First-principles data

r2SCAN+U and PBEsol+U gives ZnMnGeO₄ (space group Pnma, no. 62) a wavenumber ν̃ of the most intense IR line of 328 cm^-1, an I_IR of the strongest band of 596 km/mol, a ΣI_IR of 3779 km/mol and a highest LO frequency of the IR-active modes of 814 cm^-1.

r2SCAN+rVV10 and r2SCAN gives Ca₄Al₂(CO₃)(OH)₁₂·5H₂O (space group P1, no. 1) a wavenumber ν̃ of the most intense IR line of 2936 cm^-1, an I_IR of the strongest band of 4329 km/mol, a ΣI_IR of 36283 km/mol and a highest LO frequency of the IR-active modes of 3837 cm^-1.

r2SCAN predicts that RbNa₂AuO₂ (space group Pnnm, no. 58) has a wavenumber ν̃ of the most intense IR line of 543 cm^-1, an I_IR of the strongest band of 588 km/mol, a ΣI_IR of 1655 km/mol and a highest LO frequency of the IR-active modes of 624 cm^-1.

r2SCAN predicts that La₂MgO₂Se₂ (space group P-4m2, no. 115) has a wavenumber ν̃ of the most intense IR line of 305 cm^-1, an I_IR of the strongest band of 2646 km/mol, a ΣI_IR of 4871 km/mol and a highest LO frequency of the IR-active modes of 544 cm^-1.

r2SCAN+rVV10 and r2SCAN predicts that CaAu₂GeSe₂S₂ (space group C2, no. 5) has a wavenumber ν̃ of the most intense IR line of 254 cm^-1, an I_IR of the strongest band of 404 km/mol, a ΣI_IR of 1436 km/mol and a highest LO frequency of the IR-active modes of 374 cm^-1.

r2SCAN gives KNaPrTaO5 (space group P4/nmm) a wavenumber ν̃ of the most intense IR line of 344 cm^-1, an I_IR of the strongest band of 2123 km/mol, a ΣI_IR of 5452 km/mol and a highest LO frequency of the IR-active modes of 853 cm^-1.

r2SCAN+rVV10 and r2SCAN predicts that Cs2HgO2 (space group I4/mmm) has a wavenumber ν̃ of the most intense IR line of 617 cm^-1, an I_IR of the strongest band of 904 km/mol, a ΣI_IR of 1468 km/mol and a highest LO frequency of the IR-active modes of 686 cm^-1.

r2SCAN gives Sc2Se2S (space group C2/m) a wavenumber ν̃ of the most intense IR line of 168 cm^-1, an I_IR of the strongest band of 749 km/mol, a ΣI_IR of 3475 km/mol and a highest LO frequency of the IR-active modes of 357 cm^-1.

r2SCAN gives GaAs3O9 (space group Cc) a wavenumber ν̃ of the most intense IR line of 869 cm^-1, an I_IR of the strongest band of 1194 km/mol, a ΣI_IR of 8258 km/mol and a highest LO frequency of the IR-active modes of 1017 cm^-1.

r2SCAN predicts that double perovskite LiBa₂ReO₆ has a wavenumber ν̃ of the most intense IR line of 247 cm^-1, an I_IR of the strongest band of 3344 km/mol, a ΣI_IR of 8741 km/mol and a highest LO frequency of the IR-active modes of 719 cm^-1.

r2SCAN+U and HSE06 gives MgTi₄O₈ (space group P1, no. 1) a wavenumber ν̃ of the most intense IR line of 430 cm^-1, an I_IR of the strongest band of 1523 km/mol, a ΣI_IR of 18217 km/mol and a highest LO frequency of the IR-active modes of 846 cm^-1.

r2SCAN gives Zn₂AlO₂N (space group Cmc2₁, no. 36) a wavenumber ν̃ of the most intense IR line of 598 cm^-1, an I_IR of the strongest band of 555 km/mol, a ΣI_IR of 3906 km/mol and a highest LO frequency of the IR-active modes of 852 cm^-1.